First-principles data

| compound | system | theory | remark | energy relative to the polar Pca21 phase [meV per formula unit] |
|---|---|---|---|---|
| tetragonal (P42/nmc) Hf0.5Zr0.5O2 with V on 12.5% of the cation sites and compensating vacancies on 3.12% of the cation sites | stress-free, one quasi-random Zr14Hf13V4O64 cell | r²SCAN+rVV10 | this method missed its lab check; the tetragonal cell is distorted, and is tetragonal only on average | -25.9 |
| ZrO2:Co (6.25 cat%) in the monoclinic P21/c phase with compensating V_O on 3.12% of sites | cell and ions relaxed to zero stress, single Zr30Co2O62 SQS cell | HSE06 on r²SCAN+rVV10 geometries | not checked against measurements | -66.5 |
| Ba:HfO2 in the non-polar Pbcn phase, with Ba on 3.12% of cation sites and compensating V_O on 1.56% of O sites | cell and ions relaxed to zero stress, single Hf31BaO63 SQS cell | DFT-PBEsol | not checked against measurements | 69.0 |
| HfO2:Dy (12.5 cat%) in the monoclinic P21/c phase with compensating V_O on 3.12% of sites | cell and ions relaxed to zero stress, single Hf28Dy4O62 SQS cell | DFT (LDA) | not checked against measurements | -20.4 |